First-principles data

When the aqueous conversion of [VOF3(H2O)2] (distorted octahedral, singlet) to [VOF3(H2O)] (square pyramidal, singlet) (H₂O(l) used to balance the equation) is calculated with ωB97M-V/SMD//B3LYP-D4 with no outer waters (remark: not checked against measurements), the standard Gibbs energy change at 25 °C is 1.8 kJ/mol. When the aqueous conversion of [CrO(O2)2(OH)]⁻ (roughly pentagonal pyramidal, singlet, ligand bound by 4 O) to [CrO2(HO2)(O2)]⁻ (trigonal bipyramidal, singlet, ligand bound by 3 O, protonated at O) (balanced by liquid water; ligand, in any protonation state: peroxide) is calculated with r2SCAN-D4/SMD//B3LYP-D4 with no outer waters (remark: not checked against measurements), the standard Gibbs energy change at 25 °C is -0.1 kJ/mol. We ran PBE0-D3(BJ)/SMD//B3LYP-D4 with no outer waters on the aqueous conversion of [In(C4H4O6)(OH)(H2O)2] (distorted octahedral, singlet, ligand bound by 1 alcohol OH and 2 carboxyl O, protonated at alcohol O and coordinated alcohol O) to [In(C4H4O6)(OH)(H2O)3] (octahedral, singlet, ligand bound by 1 alcohol OH and 1 carboxyl O, protonated at alcohol O and coordinated alcohol O) (balanced by liquid water; ligand, in any protonation state: L-tartrate) (remark: not checked against measurements) and found that its standard Gibbs energy change at 25 °C is 7.7 kJ/mol. When the aqueous conversion of [Sn(HPO4)(H2O)3] (distorted seesaw, singlet, ligand bound by 1 phosphoryl O, protonated at phosphoryl O) to [Sn(H2PO4)(OH)(H2O)2] (seesaw, singlet, ligand bound by 1 phosphoryl O, protonated at phosphoryl O ×2) (balanced by liquid water; ligand, in any protonation state: phosphate) is calculated with PBE0-D3(BJ)/SMD//B3LYP-D4 with no outer waters (remark: not checked against measurements), the standard Gibbs energy change at 25 °C is -2.4 kJ/mol. When the aqueous conversion of [Fe(C6H6O7)(H2O)4]⁺ (octahedral, sextet, ligand bound by 1 alcohol O and 1 carboxyl O, protonated at carboxyl O ×2) to [Fe(C6H7O7)(OH)(H2O)4]⁺ (octahedral, sextet, ligand bound by 1 carboxyl O, protonated at alcohol O and carboxyl O ×2) (balanced by liquid water; ligand, in any protonation state: citrate) is calculated with LC-ωPBE-D3(BJ)/SMD//B3LYP-D4 with no outer waters (remark: not checked against measurements), the standard Gibbs energy change at 25 °C is 24.7 kJ/mol. When the aqueous conversion of [ReO3(H3SiO4)(H2O)2] (distorted octahedral, singlet, ligand bound by 1 O, protonated at O ×3) to [ReO3(H3SiO4)] (tetrahedral, singlet, ligand bound by 1 O, protonated at O ×3) (balanced by liquid water; ligand, in any protonation state: silicate) is calculated with PBE0-D3(BJ)/SMD//B3LYP-D4 with no outer waters (remark: not checked against measurements), the standard Gibbs energy change at 25 °C is -28.3 kJ/mol. When the aqueous conversion of [Cd(C3H4N2)(H2O)5]²⁺ (octahedral, singlet, ligand bound by 1 ring N, protonated at ring N) to [Cd(C3H4N2)(H2O)4]²⁺ (trigonal bipyramidal, singlet, ligand bound by 1 ring N, protonated at ring N) (balanced by liquid water; ligand, in any protonation state: imidazole) is calculated with ωB97M-V/SMD//B3LYP-D4 with no outer waters (remark: not checked against measurements), the standard Gibbs energy change at 25 °C is 12.0 kJ/mol. We ran PBE0-D3(BJ)/SMD//B3LYP-D4 with no outer waters on the aqueous conversion of [MoCl2(OH)4]²⁻ (octahedral, triplet) to [MoOCl2(OH)2]²⁻ (trigonal bipyramidal, singlet) (H₂O(l) used to balance the equation) (remark: not checked against measurements) and found that its standard Gibbs energy change at 25 °C is 18.6 kJ/mol. We ran r2SCAN-D4/SMD//B3LYP-D4 with no outer waters on the aqueous conversion of [Cu(C4H5NO4)(H2O)3] (octahedral, doublet, ligand bound by 1 amine N and 2 carboxyl O) to [Cu(C4H5NO4)(H2O)] (square planar, doublet, ligand bound by 1 amine N and 2 carboxyl O) (balanced by liquid water; ligand, in any protonation state: iminodiacetate) (remark: not checked against measurements) and found that its standard Gibbs energy change at 25 °C is 0.8 kJ/mol. When the aqueous conversion of [RuOF3(OH)(H2O)] (distorted octahedral, singlet) to [RuOF3(OH)(H2O)] (octahedral, triplet) is calculated with PBE0-D3(BJ)/SMD//B3LYP-D4 with no outer waters (remark: not checked against measurements), the standard Gibbs energy change at 25 °C is 0.9 kJ/mol. We ran ωB97M-V/SMD//B3LYP-D4 with no outer waters on the aqueous conversion of [AsO2(C2H3O2)(OH)]⁻ (distorted tetrahedral, singlet, ligand bound by 1 carboxyl O) to [As(C2H3O2)(OH)5]⁻ (octahedral, singlet, ligand bound by 1 carboxyl O) (balanced by liquid water; ligand, in any protonation state: acetate) (remark: not checked against measurements) and found that its standard Gibbs energy change at 25 °C is 20.2 kJ/mol. When the aqueous conversion of [Ce(HO2)2(H2O)5]²⁺ (distorted tricapped trigonal prismatic, singlet, ligand bound by 2 O and 2 OH, protonated at coordinated O ×2) to [Ce(HO2)2(H2O)6]²⁺ (bicapped square antiprismatic, singlet, ligand bound by 2 O and 2 OH, protonated at coordinated O ×2) (balanced by liquid water; ligand, in any protonation state: peroxide) is calculated with r2SCAN-D4/SMD//B3LYP-D4 with no outer waters (remark: not checked against measurements), the standard Gibbs energy change at 25 °C is -0.8 kJ/mol. We ran r2SCAN-D4/SMD//B3LYP-D4 with no outer waters on the aqueous conversion of [Ru(C2O4)(H2O)4]⁺ (octahedral, doublet, ligand bound by 2 carboxyl O) to [Ru(C2HO4)(OH)(H2O)4]⁺ (octahedral, doublet, ligand bound by 1 carboxyl O, protonated at carboxyl O) (balanced by liquid water; ligand, in any protonation state: oxalate) (remark: not checked against measurements) and found that its standard Gibbs energy change at 25 °C is 21.7 kJ/mol. When the aqueous conversion of [Ta(SO4)2(OH)(H2O)3] (dodecahedral, singlet, ligand bound by 4 sulfuryl O) to [Ta(HSO4)(SO4)(OH)2(H2O)2] (pentagonal bipyramidal, singlet, ligand bound by 3 sulfuryl O, protonated at sulfuryl O) (balanced by liquid water; ligand, in any protonation state: sulfate) is calculated with r2SCAN-D4/SMD//B3LYP-D4 with no outer waters (remark: not checked against measurements), the standard Gibbs energy change at 25 °C is 5.7 kJ/mol. When the aqueous conversion of [Co(C3H5O3)(H2O)5]⁺ (octahedral, quartet, ligand bound by 1 carboxyl O, protonated at alcohol O) to [Co(C3H5O3)(H2O)4]⁺ (octahedral, quartet, ligand bound by 1 alcohol OH and 1 carboxyl O, protonated at coordinated alcohol O) (balanced by liquid water; ligand, in any protonation state: L-lactate) is calculated with r2SCAN-D4/SMD//B3LYP-D4 with no outer waters (remark: not checked against measurements), the standard Gibbs energy change at 25 °C is 0.9 kJ/mol. When the aqueous conversion of [Zn(CH4N2S)(H2O)5]²⁺ (octahedral, singlet, ligand bound by 1 S) to [Zn(CH4N2S)(H2O)4]²⁺ (trigonal bipyramidal, singlet, ligand bound by 1 S) (balanced by liquid water; ligand, in any protonation state: thiourea) is calculated with ωB97M-V/SMD//B3LYP-D4 with no outer waters (remark: not checked against measurements), the standard Gibbs energy change at 25 °C is 1.1 kJ/mol. We ran PBE0-D3(BJ)/SMD//B3LYP-D4 with no outer waters on the aqueous conversion of [TiF(H2O)5]²⁺ (octahedral, doublet) to [TiF(H2O)6]²⁺ (pentagonal bipyramidal, doublet) (H₂O(l) used to balance the equation) (remark: not checked against measurements) and found that its standard Gibbs energy change at 25 °C is 34.7 kJ/mol. When the aqueous conversion of [Cd(C3H2O4)(H2O)6] (distorted capped trigonal prismatic, singlet, ligand bound by 1 carboxyl O) to [Cd(C3H2O4)(H2O)3] (trigonal bipyramidal, singlet, ligand bound by 2 carboxyl O) (balanced by liquid water; ligand, in any protonation state: malonate) is calculated with ωB97M-V/SMD//B3LYP-D4 with no outer waters (remark: not checked against measurements), the standard Gibbs energy change at 25 °C is -15.4 kJ/mol. When the aqueous conversion of [Mg(C2O4)(H2O)4] (octahedral, singlet, ligand bound by 2 carboxyl O) to [Mg(C2O4)(H2O)5] (octahedral, singlet, ligand bound by 1 carboxyl O) (balanced by liquid water; ligand, in any protonation state: oxalate) is calculated with LC-ωPBE-D3(BJ)/SMD//B3LYP-D4 with no outer waters (remark: not checked against measurements), the standard Gibbs energy change at 25 °C is 36.4 kJ/mol. We ran PBE0-D3(BJ)/SMD//B3LYP-D4 with no outer waters on the aqueous conversion of [Ce(C5H7O2)(H2O)7]²⁺ (tricapped trigonal prismatic, doublet, ligand bound by 2 carbonyl O) to [Ce(C5H7O2)(H2O)8]²⁺ (bicapped square antiprismatic, doublet, ligand bound by 2 carbonyl O) (balanced by liquid water; ligand, in any protonation state: acetylacetonate) (remark: not checked against measurements) and found that its standard Gibbs energy change at 25 °C is 32.0 kJ/mol. We ran r2SCAN-D4/SMD//B3LYP-D4 with no outer waters on the aqueous conversion of [Ce(C2H4NO2)2(H2O)5]⁺ (tricapped trigonal prismatic, doublet, ligand bound by 2 amine N and 2 carboxyl O) to [Ce(C2H4NO2)2(H2O)6]⁺ (capped square antiprismatic, doublet, ligand bound by 1 amine N and 2 carboxyl O) (balanced by liquid water; ligand, in any protonation state: glycinate) (remark: not checked against measurements; Ce's f orbital was held fixed, which can move it by several kJ/mol) and found that its standard Gibbs energy change at 25 °C is -0.7 kJ/mol. We ran ωB97M-V/SMD//B3LYP-D4 with no outer waters on the aqueous conversion of [In(C6H8N3O2)(H2O)3]²⁺ (octahedral, singlet, ligand bound by 1 amine N, 1 carboxyl O and 1 ring N, protonated at ring N) to [In(C6H10N3O2)(OH)2(H2O)3]²⁺ (octahedral, singlet, ligand bound by 1 carboxyl O, protonated at amine N and ring N ×2) (balanced by liquid water; ligand, in any protonation state: L-histidinate) (remark: not checked against measurements) and found that its standard Gibbs energy change at 25 °C is 27.4 kJ/mol. When the aqueous conversion of [SnF2(H2O)] (distorted trigonal pyramidal, singlet) to [SnF2(H2O)2] (seesaw, singlet) (H₂O(l) used to balance the equation) is calculated with PBE0-D3(BJ)/SMD//B3LYP-D4 with no outer waters (remark: not checked against measurements), the standard Gibbs energy change at 25 °C is 4.7 kJ/mol. We ran LC-ωPBE-D3(BJ)/SMD//B3LYP-D4 with no outer waters on the aqueous conversion of [Ta(HPO4)(OH)3(H2O)2] (distorted octahedral, singlet, ligand bound by 1 phosphoryl O, protonated at phosphoryl O) to [Ta(H2PO4)(OH)4(H2O)] (octahedral, singlet, ligand bound by 1 phosphoryl O, protonated at phosphoryl O ×2) (balanced by liquid water; ligand, in any protonation state: phosphate) (remark: not checked against measurements) and found that its standard Gibbs energy change at 25 °C is -5.3 kJ/mol. When the aqueous conversion of [CeCl(H2O)7]²⁺ (dodecahedral, doublet) to [CeCl(H2O)8]²⁺ (capped square antiprismatic, doublet) (H₂O(l) used to balance the equation) is calculated with LC-ωPBE-D3(BJ)/SMD//B3LYP-D4 with no outer waters (remark: not checked against measurements), the standard Gibbs energy change at 25 °C is 3.0 kJ/mol. We ran LC-ωPBE-D3(BJ)/SMD//B3LYP-D4 with no outer waters on the aqueous conversion of [Sn(H2PO4)(H2O)4]⁺ (roughly square pyramidal, singlet, ligand bound by 1 phosphoryl O, protonated at phosphoryl O ×2) to [Sn(H2PO4)(H2O)3]⁺ (seesaw, singlet, ligand bound by 1 phosphoryl O, protonated at phosphoryl O ×2) (balanced by liquid water; ligand, in any protonation state: phosphate) (remark: not checked against measurements) and found that its standard Gibbs energy change at 25 °C is -10.9 kJ/mol. We ran PBE0-D3(BJ)/SMD//B3LYP-D4 with no outer waters on the aqueous conversion of C2H6O7P2²⁻ (singlet, protonated at alcohol O and phosphoryl O ×2) to C2H6O7P2²⁻ (singlet, closed by a hydrogen bond from an acidic OH to another of its oxygens, protonated at alcohol O and phosphoryl O ×2) (ligand, in any protonation state: 1-hydroxyethane-1,1-diphosphonate) (remark: not checked against measurements) and found that its standard Gibbs energy change at 25 °C is -21.4 kJ/mol. When the aqueous conversion of [Ti(C6H5O3)(OH)3(H2O)] (distorted octahedral, singlet, ligand bound by 1 carbonyl O and 1 phenolic O) to [Ti(C6H5O3)(OH)3] (trigonal bipyramidal, singlet, ligand bound by 1 carbonyl O and 1 phenolic O) (balanced by liquid water; ligand, in any protonation state: maltolate) is calculated with r2SCAN-D4/SMD//B3LYP-D4 with no outer waters (remark: not checked against measurements), the standard Gibbs energy change at 25 °C is 1.0 kJ/mol. When the reaction [SnF3(OH)2(H2O)]⁻ (octahedral, singlet) → [SnF3(OH)2]⁻ (trigonal bipyramidal, singlet) in water (H₂O(l) used to balance the equation) is calculated with PBE0-D3(BJ)/SMD//B3LYP-D4 with no outer waters (remark: not checked against measurements), the standard Gibbs energy change at 25 °C is 8.1 kJ/mol. When the aqueous conversion of [WO2Cl2(OH)(H2O)]⁻ (distorted octahedral, singlet) to [WO2Cl2(OH)]⁻ (square pyramidal, singlet) (H₂O(l) used to balance the equation) is calculated with ωB97M-V/SMD//B3LYP-D4 with no outer waters (remark: not checked against measurements), the standard Gibbs energy change at 25 °C is 7.9 kJ/mol. We ran ωB97M-V/SMD//B3LYP-D4 with 12 explicit outer waters and a learned potential's vibrations on the aqueous conversion of [Zn(C3H2O4)2(H2O)]²⁻ (trigonal bipyramidal, singlet, ligand bound by 4 carboxyl O) to [Zn(C3H2O4)2(H2O)2]²⁻ (trigonal bipyramidal, singlet, ligand bound by 3 carboxyl O) (balanced by liquid water; ligand, in any protonation state: malonate) (remark: not checked against measurements; unsure by about 10 kJ/mol) and found that its standard Gibbs energy change at 25 °C is 20.0 kJ/mol. We ran PBE0-D3(BJ)/SMD//B3LYP-D4 with no outer waters on the aqueous conversion of [MnF(H2O)5]⁺ (octahedral, sextet) to [MnF(H2O)4]⁺ (trigonal bipyramidal, sextet) (H₂O(l) used to balance the equation) (remark: not checked against measurements) and found that its standard Gibbs energy change at 25 °C is 6.0 kJ/mol.